[r2SCAN+rVV10] CoCp(CO)2 adsorbed on bare amorphous InGaZnO4, coverage 0.86 per nm², intact (remark: one small patch, and a learned potential made the glass; a bond of the surface opens): net charge of the adsorbed species by Bader partitioning = 0.33 e, vacuum-level change caused by the adsorbate = -0.76 eV
[r2SCAN+rVV10] methylated a-SiO2 representing SiOCH, with surface densities of 2.8 nm⁻² for Si-CH3 and 1.4 nm⁻² for OH, reaction O-H* + Ru(cymene)(chd) → O-Ru(cymene)(chd·H)* (Ru(cymene)(chd) = (1,3-cyclohexadiene)(p-cymene)ruthenium) at a full inhibitor layer of (dimethylamino)trimethylsilane (bound by SiMe3(NMe2) + H* → SiC3H9* + C2H7N; 0.7 per nm²), 1.45 nm² cell (remark: not checked against measurements; one patch of a glass that a learned potential made; the slab may have a lower form): adsorbed-product state energy with respect to the isolated reactants = -0.43 eV
[r2SCAN+rVV10] (OH + H)/Si(100)-(2×1) (one pair per dimer, all OH on one side of the row), C atom (in C4F5; bonded to 2 F and C; 1.9 Å above the adsorbate-free surface's top heavy atom) of reacted hexafluorobutadiene (split into C4F5 (on Si) and F (on Si)), coverage 0.85 per nm² (remark: other products may be lower): min. C-F bond distance = 1.31 angstrom, maximum C–F bond length = 1.32 angstrom, internuclear distance of the carbon-carbon bond = 1.33 angstrom
[PBEsol + Boltzmann transport] (10-10) surface of hexagonal close-packed ruthenium with one adsorbed tantalum atom per surface cell, cut with its top layer 0.78 Å above the next, 92 Å² surface cell (remark: the same calculation in r2SCAN missed its lab check): non-specularity 1 − p of electron scattering (0 if specular) = 0.713, direction-averaged (ρ − ρ_bulk)·d per surface of a thick film = 4.84 μΩ cm nm, (ρ − ρ_bulk)·d per surface of a thick film, current parallel to [1-210] = 6.16 μΩ cm nm, (ρ − ρ_bulk)·d per surface of a thick film, current parallel to [0001] = 3.51 μΩ cm nm, diffuse-scattering cross-section of a single defect = 24.8 Å², defect contribution to resistivity times film thickness, relative to the clean surface and normalized to 1 defect/nm² = 1.68 μΩ cm nm
[HSE06 (partly with r2SCAN force constants) + T-matrix and Boltzmann transport] monoclinic HfO2, In replacing Hf (In_Hf), charge -1, no free-carrier scattering, 1e20 defects/cm³, averaged over directions (remark: the same calculation in r2SCAN missed its lab check on dopants that give free carriers; the defect's scattering is probably a little low; the host's anharmonic force constants fit less well than usual): decrease in the lattice contribution to the thermal conductivity at 300 K = 4.9 %, defect contribution to the thermal resistivity at 300 K = 3.9 m K/kW
[PBE0-D3(BJ)//ωB97X-D3(BJ)] reactant complex of the gas-phase reaction Si(CH3)2(N(CH3)2)2 + Si(OH)(CH3)(OSiH3)2 → Si(CH3)(OSiH3)2(OSi(CH3)2(N(CH3)2)) + HN(CH3)2, singlet; second reactant: a molecular model of a silanol beside a methyl; surface modeled: a low-k organosilicate (remark: not checked against measurements): ΔH(298 K) relative to separated reactants = -50.7 kJ/mol